First-principles data

Q: What does MACE-MPA-0 (machine-learned potential) give for the (110) surface of BaSrMgIn intermetallic (F$\bar{4}$3m) (thickness t = 11.7 Å)?
A: The E$_{surf}$ is 0.36 J m⁻².

Task: estimate the PBEsol+SOC result for a neutral vacant selenium site (site 1 of 4) in Mg$_2$PbSnSe$_4$ (magnesium lead tin selenide) (Pmm2) (pure-element reservoirs, 32-atom supercell) (remark: doubtful: it includes the strain energy of another functional's geometry).
Answer: E$_{form}$ 2.69 eV

Q: What does r2SCAN meta-GGA give for a neutral Mg-on-Ga antisite in Mg3Y3PdGa2 (P31m) (27-atom cell)?
A: The avg. 1NN radial relaxation around the defect (+ outward, − inward) is 0.097 Å and the largest displacement magnitude among host-lattice atoms is 0.117 Å.

Task: estimate the DFT (PBEsol) result for HfAuCuZn intermetallic (F$\bar{4}$3m).
Answer: near-Fermi-level density of states (DOS, window half-width ≈ 0.2 eV) 0.353 states/eV per atom, ⟨v$_F$⟩ 5.958 10⁵ m/s, modulus of rigidity (Hill average) 26.37 GPa, VRH Young's modulus 74.83 GPa, c$_{11}$ 164.0 GPa and c$_{12}$ 147.9 GPa

Q: What does r²SCAN+rVV10 give for Mn$_2$Ga$_2$Se$_5$ (manganese gallium selenide) (P$\bar{3}$m1) (remark: not the ground state)?
A: The near-Fermi-level density of states (DOS, window half-width ≈ 0.2 eV) is 0.061 states/eV per atom and the largest on-site spin moment is 4.523 Bohr magnetons.

Q: What does r²SCAN+D3(BJ)-ATM give for KAg$_2$VO$_4$ (potassium silver vanadium oxide) (I$\bar{4}$2m)?
A: The formation enthalpy is -1.65 eV/atom.

Task: estimate the DFT (PBEsol) result for LiInSe$_2$ (lithium indium selenide) (I4$_1$/amd).
Answer: lattice constant a 5.571 Å, cell length c 11.06 Å, ρ$_{calc}$ 5.410 g/cm^3, mean nearest-neighbour distance 2.687 Å and In–neighbour distance averaged over the 6 closest atoms 2.743 Å
In experiments on LiInSe2 (orthorhombic, Pna21), the density is 4.47 g/cm³.

Q: What does PET-OMAD-S (machine-learned potential) give for Ti$_4$SiN$_2$ (Cmcm)?
A: The modulus of rigidity (Hill average) is 107.2 GPa, the VRH Young's modulus is 270.8 GPa, the ν$_H$ is 0.262, the longitudinal wave speed c$_L$ in a polycrystal is 8.181 km/s, the transverse wave speed c$_T$ in a polycrystalline solid is 4.643 km/s and the Debye temperature from elastic constants is 675.0 K.

Q: What does r2SCAN meta-GGA give for the (110) surface of Ir$_3$CoSi$_2$ (iridium cobalt silicide) (Pmc2$_1$) (thickness t = 6.9 Å) (remark: doubtful: it includes the strain energy of another functional's geometry)?
A: The E$_{surf}$ is 2.29 J m⁻².

Q: What does r²SCAN+rVV10 give for phosphorus incorporated on the sulfur sublattice in CsLiFeS$_2$ (cesium lithium iron sulfide) (Cmme) (1 out of 12)?
A: The substitution energy is 2.43 eV.

Task: estimate the HSE06 hybrid DFT result for a neutral vacant niobium site (site 3 of 3) in Nb$_3$WV$_2$C$_6$ (niobium tungsten vanadium carbide) (Pm) (periodic cell with 24 atoms).
Answer: near-Fermi-level density of states (DOS, window half-width ≈ 0.4 eV) 0.273 states/eV per atom

Q: What does HSE06 hybrid DFT give for neutral interstitial calcium in Sr$_4$CaAl$_9$ intermetallic (R$\bar{3}$m) (pure-element reservoirs, 28-atom supercell) (remark: doubtful: it includes the strain energy of another functional's geometry)?
A: The E$_{form}$ is 0.73 eV.